Simulation summary

hybrid DFT (HSE06) run on Na3BN2 (P42/mnm) finished: calculated band gap Eg = 2.7 eV